Calculated properties

V-doped ZnO (P63mc, 6.25% of Zn sites substituted, 2.6×10²¹ cm⁻³) (periodically repeated neutral dopants, lattice constants fixed at the undoped r2SCAN values, no SOC) was studied in r²SCAN (remark: not checked against measurements), where its impurity scattering potential for electrons (rms matrix element times cell volume) at q = 0.60 Å⁻¹ and 1.05 eV from the conduction band edge equals 25 eV Å³.